Relaxed structures from a DFT study of interstitial C near the interface of Al2O3 on 4H-SiC(0001)

They can include metastable forms and reference structures, such as a clean host or a free molecule. Learned potentials proposed many of the starting structures, and made any amorphous part.

A periodic cell (Al50C76H4O81Si75, charge +2), relaxed in r2SCAN:
286
Lattice="11.0974 0 0 -0.4268 11.0892 0 0.2194 0.2714 24.2736" pbc="T T T"
C 8.164 0.772 0.09
C 10.313 3.05 0.246
C 7.296 3.712 0.209
C 4.259 4.403 0.188
C 6.473 6.62 0.231
C 0.437 8.16 0.244
C 5.58 9.597 0.173
C 0.054 0.075 0.278
C 5.157 1.485 0.309
C 3.424 7.479 0.268
C 8.685 8.884 0.251
C 2.572 10.443 0.272
C 2.186 2.301 0.4
C 1.283 5.198 0.406
C 9.448 5.943 0.436
Si 6.475 0.237 0.793
Si 8.591 2.49 0.791
Si 5.592 3.236 0.844
Si 4.729 6.156 0.77
Si 6.886 8.368 0.781
Si 8.993 10.661 0.831
Si 0.441 1.813 0.914
Si 7.718 5.414 0.908
Si 1.707 6.975 0.888
Si 3.917 9.175 0.89
Si 0.862 9.87 0.879
Si 3.477 1.039 0.978
Si 2.623 4.018 1.03
Si 9.903 7.661 1.006
Si 10.693 4.708 1.074
C 6.466 0.271 2.719
C 8.591 2.493 2.729
C 4.729 6.197 2.71
C 6.907 8.412 2.708
C 9.02 10.645 2.741
C 3.466 1.029 2.826
C 0.482 1.779 2.8
C 5.596 3.239 2.753
C 7.726 5.441 2.796
C 1.749 6.939 2.789
C 3.885 9.178 2.769
C 0.906 9.902 2.773
C 2.612 3.996 2.87
C 10.71 4.715 2.902
C 9.874 7.678 2.853
Si 1.751 0.533 3.423
Si 9.86 1.278 3.401
Si 6.888 2.001 3.368
Si 3.91 2.76 3.44
Si 8.989 4.205 3.442
Si 6.012 4.967 3.39
Si 3.045 5.734 3.428
Si 8.154 7.175 3.413
Si 5.185 7.922 3.352
Si 2.183 8.668 3.409
Si 10.292 9.418 3.414
Si 7.314 10.137 3.37
Si 4.342 10.884 3.407
Si 0.904 3.486 3.477
Si 0.056 6.452 3.473
C 1.761 0.535 5.316
C 9.87 1.279 5.308
C 6.885 2.007 5.285
C 3.904 2.755 5.325
C 9.006 4.219 5.333
C 6.021 4.971 5.293
C 3.046 5.724 5.322
C 8.16 7.187 5.31
C 5.184 7.927 5.268
C 2.19 8.669 5.305
C 10.298 9.418 5.306
C 7.314 10.141 5.281
C 4.332 10.886 5.301
C 0.912 3.49 5.352
C 0.056 6.452 5.352
Si 6.465 0.284 5.917
Si 3.475 1.027 5.926
Si 0.482 1.765 5.945
Si 8.582 2.498 5.941
Si 5.615 3.246 5.923
Si 2.624 3.993 5.943
Si 7.728 5.462 5.929
Si 4.758 6.21 5.923
Si 1.765 6.949 5.949
Si 9.868 7.694 5.937
Si 6.885 8.421 5.921
Si 3.906 9.156 5.912
Si 0.909 9.897 5.928
Si 9.015 10.643 5.92
Si 10.719 4.719 5.956
C 6.461 0.282 7.818
C 3.476 1.029 7.817
C 0.492 1.768 7.842
C 8.582 2.5 7.848
C 5.619 3.251 7.817
C 2.627 3.994 7.831
C 10.725 4.722 7.845
C 7.742 5.47 7.817
C 4.764 6.212 7.816
C 1.765 6.946 7.839
C 9.874 7.701 7.83
C 6.889 8.426 7.823
C 3.905 9.155 7.809
C 0.913 9.894 7.818
C 9.021 10.646 7.815
Si 5.187 1.524 8.435
Si 2.211 2.27 8.45
Si 4.342 4.487 8.438
Si 9.446 5.976 8.444
Si 3.478 7.432 8.445
Si 2.623 10.386 8.424
Si 10.733 11.124 8.434
Si 8.161 0.762 8.456
Si 10.294 2.992 8.46
Si 7.314 3.762 8.463
Si 1.341 5.22 8.46
Si 6.472 6.699 8.459
Si 0.486 8.177 8.465
Si 8.591 8.932 8.46
Si 5.607 9.647 8.457
C 5.184 1.53 10.329
C 4.344 4.488 10.328
C 9.463 5.997 10.315
C 3.47 7.421 10.342
C 2.627 10.382 10.316
C 10.748 11.125 10.332
C 8.151 0.747 10.378
C 2.231 2.28 10.38
C 10.281 2.981 10.377
C 7.311 3.782 10.392
C 1.342 5.215 10.365
C 6.485 6.698 10.358
C 0.496 8.183 10.4
C 8.596 8.952 10.367
C 5.598 9.639 10.371
Si 3.494 1.001 10.92
Si 0.513 1.764 10.895
Si 8.537 2.489 10.894
Si 10.713 4.746 10.947
Si 4.778 6.21 10.949
Si 3.893 9.127 10.938
Si 0.937 9.915 10.941
Si 6.419 0.273 10.983
Si 5.595 3.259 10.951
Si 2.65 4.031 10.953
Si 7.796 5.523 11.02
Si 1.772 6.928 10.972
Si 9.865 7.709 10.96
Si 6.886 8.418 11.008
Si 9.056 10.659 10.981
H 0.635 1.625 12.387
H 4.742 6.196 12.442
O 8.31 2.359 12.549
O 10.617 4.775 12.531
O 6.199 0.316 12.622
O 3.494 0.837 12.613
O 5.509 3.191 12.622
O 2.802 4.159 12.62
O 1.852 6.943 12.644
O 9.74 7.886 12.624
O 6.926 8.297 12.615
O 3.782 9.164 12.6
O 8.048 5.665 12.671
O 0.963 9.953 12.657
O 9.31 10.809 12.703
Al 4.372 10.674 13.464
Al 9.384 1.271 13.628
Al 9.301 4.321 13.617
Al 8.092 7.401 13.566
Al 3.904 3.065 13.728
Al 2.046 8.528 13.719
Al 10.163 9.314 13.7
Al 2.04 0.429 13.817
Al 6.802 2.41 13.787
Al 2.574 5.581 13.892
O 10.299 2.733 13.952
O 2.347 2.188 14.4
O 2.803 10.243 14.533
O 5.12 1.991 14.643
O 7.717 3.801 14.557
O 7.961 1.047 14.657
Al 0.756 3.001 14.744
O 2.928 7.22 14.74
O 0.407 8.653 14.707
O 8.717 8.912 14.674
O 0.511 0.516 14.785
O 3.949 4.575 14.765
O 1.247 4.733 14.854
O 9.719 5.351 15.022
O 7.501 6.806 15.189
O 5.216 10.416 15.153
Al 7.853 5.132 15.749
Al 6.731 11.155 15.841
Al 0.099 5.528 15.965
Al 3.794 9.664 16.053
Al 4.788 1.371 16.25
Al 8.069 8.255 16.225
O 11.057 2.639 16.396
Al 0.401 0.965 16.523
Al 4.417 4.428 16.45
Al 2.827 7.19 16.498
Al 0.235 8.438 16.521
O 1.048 6.866 16.613
O 6.205 4.381 16.744
O 2.15 9.035 16.693
O 10.651 10.257 16.838
O 6.42 1.38 16.894
O 4.391 8.071 16.931
O 7.445 9.963 16.937
O 4.008 2.76 17.07
O 9.63 7.852 17.073
O 3.554 11.107 17.083
O 8.844 5.035 17.273
O 3.244 5.549 17.299
O 0.295 4.785 17.636
Al 6.823 2.959 17.694
Al 10.033 3.598 17.685
O 7.199 7.394 17.704
O 1.74 0.909 17.784
Al 1.908 10.299 17.915
C 9.927 10.412 17.932
O 8.505 2.657 17.991
O 10.039 0.547 18.059
Al 8.731 6.518 18.264
Al 5.564 7.752 18.26
Al 3.143 1.98 18.402
Al 1.851 5.137 18.405
O 0.645 8.894 18.628
Al 7.128 10.189 18.743
O 5.517 9.462 18.916
O 2.256 3.409 19.072
O 10.52 2.734 19.244
Al 9.971 8.866 19.195
Al 9.066 1.607 19.367
O 6.134 3.471 19.353
O 2.635 10.06 19.444
O 7.486 0.719 19.453
O 4.52 1.212 19.453
O 5.319 6.438 19.541
O 9.906 7.119 19.485
O 8.138 5.533 19.707
O 1.709 6.368 19.72
O 8.183 9.146 19.657
Al 4.293 10.49 19.681
Al 6.49 5.139 19.925
Al 1.791 8.303 19.892
Al 0.912 2.843 20.096
Al 5.706 2.168 20.508
O 3.42 8.138 20.572
O 1.474 1.317 20.906
Al 9.405 6.189 20.94
O 10.201 9.725 20.881
O 9.595 1.153 21.136
Al 4.419 6.88 21.106
O 0.704 4.135 21.228
O 4.52 10.331 21.439
Al 11.118 0.259 21.491
Al 1.506 5.764 21.47
Al 8.523 9.137 21.454
O 4.306 2.577 21.614
O 3.402 5.463 21.628
O 1.352 8.966 21.553
O 7.126 2.311 21.743
O 6.46 5.132 21.766
O 11.013 6.759 21.783
O 8.315 7.344 21.765
O 5.748 7.864 21.857
O 9.242 4.608 22.004
Al 3.021 9.326 22.034
O 7.28 10.328 21.96
Al 2.86 1.423 22.125
Al 8.22 0.93 22.332
Al 7.629 3.92 22.515
Al 5.755 9.582 22.484
Al 6.886 6.756 22.584
Al 0.035 8.387 22.618
Al 3.856 4.057 22.66
Al 10.842 4.166 22.765
O 2.717 10.94 23.007
O 0.434 0.468 23.121
O 3.524 8.014 23.104
O 9.429 9.147 23.103
O 2.529 2.793 23.193
O 1.244 5.213 23.252
H 5.343 1.746 23.489
H 9.717 6.254 23.621

A periodic cell (Al50C76H4O81Si75, charge +1, net moment 1 μB), relaxed in r2SCAN:
286
Lattice="11.0974 0 0 -0.4268 11.0892 0 0.2194 0.2714 24.2736" pbc="T T T"
C 8.169 0.787 0.137
C 10.32 3.068 0.237
C 7.308 3.737 0.233
C 4.274 4.423 0.185
C 6.485 6.646 0.231
C 0.438 8.188 0.221
C 8.683 8.903 0.249
C 5.585 9.62 0.182
C 0.052 0.087 0.293
C 5.17 1.505 0.32
C 3.429 7.496 0.272
C 2.578 10.463 0.281
C 2.201 2.323 0.383
C 1.288 5.223 0.39
C 9.455 5.967 0.434
Si 6.476 0.254 0.817
Si 8.6 2.512 0.807
Si 4.737 6.176 0.769
Si 6.892 8.391 0.79
Si 0.451 1.83 0.901
Si 5.6 3.258 0.853
Si 7.726 5.44 0.915
Si 1.706 7.001 0.878
Si 3.92 9.194 0.896
Si 0.866 9.887 0.885
Si 8.998 10.671 0.856
Si 3.484 1.06 0.981
Si 2.632 4.041 1.013
Si 9.911 7.686 0.995
Si 10.701 4.729 1.065
C 6.465 0.287 2.732
C 8.597 2.512 2.735
C 4.734 6.216 2.709
C 6.907 8.431 2.713
C 3.468 1.048 2.826
C 0.488 1.795 2.791
C 5.599 3.259 2.757
C 7.73 5.463 2.798
C 1.75 6.958 2.782
C 9.879 7.697 2.847
C 3.886 9.194 2.772
C 0.909 9.917 2.777
C 9.021 10.657 2.756
C 2.615 4.015 2.857
C 10.715 4.732 2.893
Si 1.753 0.549 3.423
Si 9.866 1.293 3.401
Si 6.889 2.019 3.373
Si 3.91 2.779 3.44
Si 8.994 4.226 3.441
Si 6.015 4.987 3.393
Si 3.046 5.751 3.422
Si 8.158 7.196 3.413
Si 5.184 7.939 3.358
Si 2.184 8.684 3.414
Si 10.297 9.432 3.423
Si 7.315 10.153 3.381
Si 4.34 10.9 3.414
Si 0.908 3.503 3.47
Si 0.059 6.47 3.468
C 1.76 0.548 5.313
C 9.871 1.292 5.301
C 6.883 2.022 5.281
C 3.902 2.77 5.322
C 0.912 3.503 5.344
C 9.008 4.238 5.326
C 6.021 4.99 5.293
C 3.045 5.737 5.316
C 0.059 6.465 5.344
C 8.161 7.205 5.306
C 5.178 7.943 5.272
C 2.19 8.682 5.309
C 10.301 9.432 5.311
C 7.311 10.155 5.283
C 4.326 10.899 5.302
Si 6.46 0.297 5.916
Si 3.471 1.041 5.93
Si 0.481 1.776 5.943
Si 8.582 2.514 5.931
Si 5.614 3.263 5.923
Si 2.622 4.006 5.943
Si 7.73 5.481 5.927
Si 4.753 6.225 5.927
Si 9.87 7.705 5.936
Si 6.88 8.435 5.922
Si 3.901 9.173 5.926
Si 0.912 9.912 5.939
Si 9.014 10.656 5.924
Si 10.721 4.735 5.952
Si 1.765 6.96 5.952
C 6.45 0.294 7.805
C 3.471 1.044 7.815
C 0.487 1.775 7.828
C 8.581 2.514 7.82
C 5.618 3.267 7.812
C 2.623 4.002 7.829
C 10.724 4.734 7.836
C 7.743 5.487 7.809
C 4.756 6.224 7.819
C 1.764 6.953 7.84
C 9.875 7.707 7.818
C 6.877 8.434 7.814
C 3.896 9.175 7.825
C 0.917 9.906 7.827
C 9.014 10.655 7.811
Si 8.146 0.785 8.438
Si 5.181 1.539 8.43
Si 10.291 2.999 8.445
Si 7.322 3.776 8.448
Si 4.335 4.497 8.441
Si 9.447 5.986 8.45
Si 8.583 8.928 8.444
Si 10.73 11.133 8.441
Si 2.2 2.275 8.451
Si 1.337 5.224 8.463
Si 6.467 6.706 8.46
Si 3.473 7.449 8.458
Si 0.482 8.184 8.468
Si 5.604 9.66 8.464
Si 2.619 10.417 8.46
C 8.122 0.774 10.334
C 5.181 1.553 10.31
C 10.277 2.985 10.333
C 4.337 4.488 10.34
C 9.467 6.002 10.325
C 8.578 8.931 10.325
C 10.731 11.121 10.328
C 2.204 2.284 10.365
C 7.335 3.795 10.358
C 1.338 5.208 10.37
C 6.475 6.696 10.352
C 3.464 7.442 10.358
C 0.493 8.179 10.381
C 5.593 9.652 10.377
C 2.622 10.434 10.373
Si 0.483 1.763 10.91
Si 8.553 2.495 10.889
Si 5.64 3.271 10.904
Si 2.634 4.006 10.946
Si 10.702 4.728 10.948
Si 8.999 10.649 10.899
Si 6.409 0.294 10.983
Si 3.492 1.078 10.982
Si 7.798 5.529 11.028
Si 4.771 6.218 10.953
Si 1.76 6.921 10.967
Si 9.862 7.721 10.972
Si 6.879 8.414 11.005
Si 3.885 9.163 10.956
Si 0.919 9.909 10.976
H 0.54 1.694 12.388
H 4.732 6.187 12.446
O 8.392 2.424 12.545
O 10.604 4.678 12.534
O 9.064 10.711 12.54
O 6.172 0.357 12.618
O 5.656 3.217 12.585
O 2.795 4.022 12.637
O 1.85 6.872 12.637
O 9.737 7.887 12.633
O 6.908 8.254 12.605
O 3.755 9.237 12.616
O 0.93 9.784 12.641
O 3.616 1.19 12.68
O 8.03 5.648 12.677
Al 4.119 2.99 13.526
Al 4.251 10.827 13.485
Al 9.297 4.158 13.607
Al 8.09 7.39 13.579
Al 2.098 8.471 13.65
Al 9.53 1.03 13.732
Al 10.072 9.409 13.697
Al 6.916 2.344 13.751
Al 2.554 5.445 13.917
O 10.274 2.62 14.043
O 10.375 11.07 14.477
O 7.955 1.014 14.607
O 7.721 3.758 14.594
O 8.655 8.868 14.639
O 2.762 10.125 14.601
O 5.135 1.977 14.653
O 3.939 4.411 14.731
O 2.926 7.09 14.721
O 0.507 8.804 14.743
Al 1.024 10.792 14.745
O 1.259 4.573 14.946
Al 0.584 2.906 14.979
O 9.757 5.222 15.025
O 5.171 10.477 15.123
O 7.587 6.79 15.249
O 1.677 1.526 15.263
Al 7.927 5.116 15.733
Al 6.706 11.149 15.78
Al 0.105 5.491 16.001
Al 3.883 9.585 16.073
Al 4.792 1.35 16.263
Al 8.116 8.342 16.251
Al 4.448 4.414 16.416
Al 2.884 7.146 16.483
O 10.833 2.558 16.59
O 0.996 6.882 16.572
Al 0.414 8.595 16.609
O 0.699 10.52 16.552
O 6.228 4.425 16.761
O 4.6 7.982 16.816
Al 0.738 1.15 16.901
O 6.451 1.379 16.915
O 2.389 8.839 16.88
O 7.307 9.95 16.9
O 3.548 11.077 17.04
O 4.123 2.779 17.146
O 9.719 8.447 17.138
O 8.922 5.109 17.285
O 3.256 5.526 17.275
Al 6.725 2.99 17.732
O 0.337 4.742 17.688
Al 9.992 3.623 17.808
O 7.297 7.425 17.75
Al 1.977 10.418 17.848
O 1.935 1.147 18.206
Al 5.642 7.802 18.245
C 9.947 11.121 18.16
O 9.231 0.439 18.253
O 8.382 2.867 18.257
Al 1.881 5.186 18.437
Al 8.592 6.414 18.394
Al 3.316 2.162 18.599
O 0.626 8.932 18.605
Al 7.127 10.382 18.711
O 5.558 9.513 18.924
Al 9.961 8.891 18.98
O 2.35 3.559 19.203
O 10.512 2.668 19.312
O 6.017 3.486 19.394
O 9.816 7.141 19.424
O 2.647 10.053 19.404
O 4.552 1.194 19.504
O 5.352 6.483 19.549
Al 8.886 1.81 19.613
O 8.243 9.333 19.576
O 7.225 0.897 19.664
O 1.722 6.438 19.714
Al 4.29 10.474 19.701
O 8.095 5.452 19.79
Al 1.815 8.397 19.847
Al 6.42 5.117 19.987
Al 0.958 2.852 20.097
Al 5.859 2.046 20.492
O 3.436 8.178 20.577
O 10.232 9.737 20.897
O 1.492 1.366 20.987
Al 9.42 6.243 20.954
Al 4.423 6.917 21.108
O 9.576 1.163 21.2
O 0.679 4.179 21.202
Al 1.509 5.805 21.45
Al 8.546 9.2 21.39
Al 11.142 0.278 21.494
O 1.376 9.014 21.538
O 4.519 10.354 21.465
O 4.405 2.55 21.637
O 3.423 5.478 21.619
O 11.007 6.82 21.746
O 8.288 7.405 21.693
O 7.236 2.38 21.782
O 6.437 5.165 21.819
O 5.744 7.902 21.87
O 9.251 4.675 22.031
Al 3.028 9.342 22.049
O 7.289 10.36 21.965
Al 2.94 1.445 22.124
Al 8.241 0.942 22.42
Al 5.767 9.613 22.493
Al 7.65 3.979 22.553
Al 3.922 4.066 22.637
Al 6.895 6.808 22.581
Al 0.019 8.472 22.566
Al 10.854 4.195 22.757
O 2.719 10.96 23.024
O 0.384 0.427 23.139
O 3.521 8.021 23.108
O 9.401 9.154 23.098
O 2.569 2.823 23.176
O 1.232 5.259 23.233
H 5.36 1.766 23.5
H 9.726 6.282 23.62

A periodic cell (Al50C76H4O81Si75), relaxed in r2SCAN:
286
Lattice="11.0974 0 0 -0.4268 11.0892 0 0.2194 0.2714 24.2736" pbc="T T T"
C 8.16 0.745 0.084
C 4.263 4.426 0.078
C 0.084 0.041 0.16
C 10.302 3.02 0.178
C 7.288 3.697 0.204
C 1.266 5.149 0.247
C 6.465 6.633 0.163
C 0.425 8.19 0.183
C 8.656 8.882 0.241
C 5.57 9.585 0.195
C 5.167 1.472 0.292
C 2.275 2.28 0.266
C 3.43 7.492 0.264
C 9.435 5.944 0.386
C 2.569 10.438 0.393
Si 4.731 6.153 0.721
Si 6.471 0.226 0.787
Si 0.464 1.814 0.789
Si 8.594 2.478 0.76
Si 5.575 3.24 0.791
Si 1.685 6.955 0.775
Si 6.875 8.362 0.779
Si 9.001 10.649 0.785
Si 2.638 4.014 0.909
Si 7.71 5.415 0.858
Si 3.92 9.168 0.942
Si 0.857 9.854 0.906
Si 3.506 1.042 0.998
Si 10.676 4.682 0.953
Si 9.893 7.657 0.957
C 6.461 0.269 2.715
C 0.501 1.759 2.709
C 8.589 2.486 2.702
C 5.584 3.243 2.721
C 4.729 6.197 2.68
C 1.741 6.925 2.713
C 6.898 8.404 2.706
C 9.03 10.641 2.706
C 3.474 1.035 2.839
C 2.612 3.99 2.781
C 10.713 4.707 2.815
C 7.718 5.443 2.759
C 9.869 7.674 2.818
C 3.884 9.175 2.801
C 0.889 9.892 2.783
Si 6.88 2.004 3.346
Si 1.755 0.529 3.406
Si 9.868 1.275 3.355
Si 3.903 2.768 3.42
Si 0.906 3.482 3.403
Si 8.992 4.206 3.393
Si 6.007 4.965 3.366
Si 3.038 5.722 3.374
Si 0.052 6.438 3.419
Si 8.15 7.169 3.394
Si 5.18 7.913 3.36
Si 2.174 8.65 3.395
Si 10.282 9.407 3.409
Si 7.314 10.136 3.353
Si 4.341 10.886 3.422
C 1.754 0.531 5.299
C 9.868 1.278 5.272
C 6.872 2.009 5.269
C 3.894 2.76 5.311
C 0.908 3.484 5.299
C 9.002 4.223 5.296
C 6.013 4.973 5.28
C 3.038 5.718 5.286
C 0.054 6.448 5.311
C 8.151 7.186 5.297
C 5.174 7.922 5.278
C 2.18 8.659 5.297
C 10.286 9.414 5.301
C 7.308 10.141 5.271
C 4.324 10.884 5.312
Si 6.458 0.285 5.921
Si 3.464 1.029 5.929
Si 0.476 1.762 5.922
Si 8.574 2.502 5.915
Si 5.604 3.25 5.92
Si 2.614 3.992 5.927
Si 10.717 4.719 5.923
Si 7.722 5.461 5.92
Si 4.744 6.204 5.927
Si 1.76 6.938 5.937
Si 9.861 7.684 5.923
Si 6.875 8.421 5.925
Si 3.895 9.155 5.928
Si 0.901 9.894 5.926
Si 9.008 10.645 5.916
C 6.447 0.285 7.821
C 3.462 1.032 7.821
C 0.478 1.765 7.813
C 8.567 2.506 7.821
C 5.604 3.256 7.818
C 2.614 3.993 7.824
C 10.719 4.725 7.815
C 7.731 5.471 7.814
C 4.745 6.209 7.832
C 1.762 6.938 7.832
C 9.862 7.693 7.81
C 6.869 8.43 7.831
C 3.89 9.163 7.834
C 0.906 9.891 7.817
C 9.006 10.65 7.811
Si 5.175 1.531 8.448
Si 2.188 2.269 8.45
Si 10.284 2.995 8.429
Si 9.438 5.972 8.448
Si 10.723 11.123 8.441
Si 8.142 0.776 8.46
Si 7.299 3.764 8.473
Si 4.325 4.48 8.467
Si 1.329 5.214 8.464
Si 6.458 6.698 8.473
Si 3.466 7.443 8.478
Si 0.474 8.164 8.456
Si 8.58 8.926 8.458
Si 5.591 9.658 8.495
Si 2.606 10.398 8.465
C 5.166 1.544 10.329
C 10.275 2.988 10.31
C 9.455 5.991 10.329
C 8.579 8.942 10.35
C 10.73 11.113 10.334
C 8.124 0.776 10.377
C 2.19 2.28 10.365
C 7.299 3.785 10.404
C 4.324 4.477 10.382
C 1.329 5.202 10.377
C 6.467 6.7 10.373
C 3.46 7.45 10.392
C 0.483 8.155 10.356
C 5.578 9.663 10.435
C 2.598 10.411 10.377
Si 0.469 1.763 10.909
Si 8.565 2.511 10.891
Si 6.399 0.313 11.035
Si 3.469 1.055 10.963
Si 5.596 3.245 11.025
Si 2.617 3.997 10.985
Si 10.694 4.721 10.957
Si 4.761 6.214 10.98
Si 1.754 6.915 10.986
Si 9.863 7.713 10.978
Si 6.879 8.422 11.029
Si 3.863 9.179 11.04
Si 0.899 9.87 10.974
Si 9.015 10.659 10.962
Si 7.787 5.527 11.055
H 0.476 1.732 12.389
O 10.589 4.64 12.545
H 4.731 6.188 12.476
O 3.559 1.134 12.63
O 8.481 2.491 12.554
O 9.778 7.884 12.637
O 6.942 8.29 12.628
O 0.865 9.651 12.632
O 9.177 10.759 12.611
O 6.197 0.462 12.687
O 5.575 3.112 12.705
O 2.725 4.017 12.67
O 8.036 5.674 12.698
O 1.846 6.878 12.656
O 3.688 9.317 12.704
Al 6.987 2.327 13.635
Al 9.302 4.147 13.645
Al 8.16 7.457 13.578
Al 4.231 11.018 13.646
Al 2.063 8.532 13.674
Al 10.279 9.433 13.734
Al 3.678 2.73 13.774
Al 9.646 1.025 13.856
Al 2.569 5.455 13.925
O 10.283 2.654 14.22
O 10.609 11.132 14.549
O 7.986 1.028 14.611
O 7.703 3.747 14.588
O 8.786 8.912 14.643
O 2.072 1.955 14.684
O 2.932 7.125 14.729
O 2.707 10.302 14.729
O 4.72 1.633 14.818
O 3.817 4.305 14.84
O 0.515 8.675 14.85
O 1.214 4.686 14.934
Al 1.633 0.246 15.023
Al 0.685 2.966 15.038
O 9.695 5.279 15.075
O 5.238 10.337 15.138
O 7.586 6.871 15.238
Al 7.793 5.159 15.684
Al 6.669 11.201 15.786
Al 0.084 5.571 15.947
Al 3.911 9.627 16.087
Al 8.174 8.404 16.232
Al 4.35 4.367 16.522
Al 2.964 7.174 16.476
Al 4.654 1.418 16.591
Al 0.416 8.459 16.623
O 0.065 2.532 16.676
O 6.155 4.401 16.653
O 1.098 6.823 16.733
O 4.573 8.031 16.822
O 2.328 8.899 16.842
O 1.396 0.213 16.869
O 6.395 1.435 16.866
O 7.423 10.048 16.899
O 9.775 8.47 17.139
O 8.643 4.95 17.308
O 3.256 5.599 17.295
O 3.621 10.973 17.294
O 4.031 2.829 17.498
Al 6.979 3.029 17.525
Al 9.97 3.61 17.647
O 0.126 4.874 17.63
O 7.315 7.469 17.735
Al 0.411 1.303 17.909
O 8.616 2.465 17.875
Al 1.997 10.329 17.878
Al 5.632 7.791 18.228
Al 1.705 5.439 18.328
Al 8.552 6.364 18.407
O 0.653 9.071 18.554
Al 7.129 10.266 18.67
O 9.932 11.267 18.702
O 5.567 9.507 18.921
Al 9.934 8.931 18.983
O 10.623 2.653 19.127
O 6.383 3.396 19.206
O 2.239 3.968 19.22
Al 9.196 1.428 19.329
Al 3.589 2.668 19.345
O 1.899 1.584 19.357
O 5.368 6.395 19.442
O 9.824 7.123 19.371
O 7.488 0.784 19.458
O 4.781 1.122 19.638
O 8.252 9.301 19.574
O 1.61 6.639 19.669
O 2.314 10.553 19.679
O 8.112 5.41 19.805
Al 4.208 10.369 19.778
Al 1.739 8.394 19.851
O 3.528 8.394 19.864
Al 6.428 5.014 19.976
Al 0.879 3.23 20.093
Al 6.238 1.926 20.219
C 1.91 0.518 20.395
O 0.222 4.716 20.817
Al 4.317 7.075 20.787
O 4.315 3.33 20.887
Al 9.528 6.095 20.945
O 10.245 9.466 20.934
O 9.526 1.013 21.133
Al 10.646 11.211 21.124
Al 1.36 5.976 21.419
Al 8.477 9.058 21.392
O 4.402 10.21 21.528
O 3.272 5.832 21.578
O 1.527 8.866 21.559
O 0.762 2.477 21.695
O 8.275 7.281 21.664
O 5.681 7.816 21.715
O 7.165 2.237 21.756
O 6.433 5.061 21.788
O 10.95 6.934 21.831
O 7.188 10.239 21.923
O 9.218 4.51 22.05
Al 2.048 1.28 22.328
Al 2.933 9.557 22.314
Al 8.21 0.821 22.352
Al 3.861 4.226 22.385
Al 7.625 3.87 22.523
Al 10.903 3.87 22.533
Al 6.828 6.714 22.485
Al -0.042 8.566 22.523
Al 5.668 9.468 22.519
O 0.113 11.328 22.913
O 2.908 2.689 23.081
O 1.252 5.057 23.071
O 3.67 8.228 23.138
O 9.323 9.155 23.09
O 2.64 11.039 23.191
H 5.272 1.713 23.475
H 9.714 6.244 23.573
